Task: estimate the r2SCAN result for a neutral Cl vacancy (site 2 of 2) in Cs2TaOCl5 (I4mm) (36-atom cell) (remark: doubtful).
Answer: cell spin magnetic moment 1 μ_B and maximum site-projected spin moment 0.219 μ_B

Task: estimate the LDA result for substitutional fluorine on the oxygen site in trigonal Na<sub>2</sub>SO<sub>3</sub> (No. 147) (1 in every 18 substituted).
Answer: cell spin magnetic moment 1 μ_B and maximum site-projected spin moment 0.630 μ_B

Task: estimate the r2SCAN+rVV10 result for substitutional selenium on the titanium site in ilmenite NiTiO<sub>3</sub> (No. 148) (1 in every 8 substituted) (remark: not the ground state).
Answer: cell spin magnetic moment 16 μ_B and maximum site-projected spin moment 1.669 μ_B

Q: What does vdW-DF-C09 give for a neutral lanthanum vacancy defect in orthorhombic BaLaNO (No. 26) (supercell of 32 atoms)?
A: The cell spin magnetic moment is 3 μ_B and the maximum site-projected spin moment is 0.546 μ_B.

Q: What does r2SCAN+D3(BJ)-ATM give for substitutional arsenic on the sulfur site in orthorhombic Y<sub>2</sub>S<sub>2</sub>Se (No. 71) (1 in every 14 substituted)?
A: The cell spin magnetic moment is 1 μ_B and the maximum site-projected spin moment is 0.504 μ_B.

Q: What does r2SCAN give for substitutional fluorine on the oxygen site (2-fold site) in glaserite-type Rb<sub>3</sub>NaRu<sub>2</sub>O<sub>8</sub> (1 in every 24 substituted)?
A: The cell spin magnetic moment is 11 μ_B and the maximum site-projected spin moment is 1.103 μ_B.

Q: What does r2SCAN+D4 give for a neutral chlorine self-interstitial in monoclinic Cd<sub>3</sub>AsCl<sub>2</sub>Br (No. 6) (supercell of 28 atoms)?
A: The cell spin magnetic moment is 1 μ_B and the maximum site-projected spin moment is 0.257 μ_B.

Q: What does BEEF-vdW give for a neutral La vacancy in Cs2LaLuS4 (P-3m1) (32-atom cell)?
A: The cell spin magnetic moment is 3 μ_B and the maximum site-projected spin moment is 0.293 μ_B.

Q: What does EV93 give for substitutional zinc on the indium site in rhombohedral KInO<sub>2</sub> (No. 166) (1 in every 7 substituted)?
A: The cell spin magnetic moment is 0.999 μ_B and the maximum site-projected spin moment is 0.114 μ_B.

Task: estimate the r2SCAN+D3(BJ) result for substitutional rhodium on the silicon site in wurtz-stannite MgCu<sub>2</sub>SiSe<sub>4</sub> (1 in every 4 substituted).
Answer: cell spin magnetic moment 1 μ_B and maximum site-projected spin moment 0.469 μ_B

Q: What does PBE0 give for Ag substituting for Hg in β-HgS (F-43m) (1 in 27) (remark: doubtful: the run may have ended in a false, metastable or unconverged electronic or spin state)?
A: The cell spin magnetic moment is 3 μ_B and the maximum site-projected spin moment is 0.142 μ_B.

Q: What does r2SCAN give for Ag substituting for Sr (8-fold site) in beta-Sr2SiO4 (P21/c) (1 in 8)?
A: The cell spin magnetic moment is 1 μ_B and the maximum site-projected spin moment is 0.432 μ_B.

Q: What does SOGGA give for P substituting for S in MnS (I-4m2) (1 in 16) (remark: doubtful)?
A: The cell spin magnetic moment is 0.022 μ_B and the maximum site-projected spin moment is 3.819 μ_B.

Q: What does LDA give for substitutional gold on the cadmium site in tetragonal KNaCdSnS<sub>4</sub> (No. 82) (1 in every 4 substituted)?
A: The cell spin magnetic moment is 0.998 μ_B and the maximum site-projected spin moment is 0.278 μ_B.

Q: What does DD-r2SCANH give for substitutional tellurium on the bromine site (site 3 of 6) in triclinic RbGaBr<sub>6</sub> (No. 1) (1 in every 18 substituted)?
A: The cell spin magnetic moment is 1 μ_B and the maximum site-projected spin moment is 0.627 μ_B.

Q: What does HSE06 give for a neutral interstitial copper atom in cubic VF<sub>3</sub> (No. 221) (supercell of 32 atoms)?
A: The cell spin magnetic moment is 17 μ_B and the maximum site-projected spin moment is 1.989 μ_B.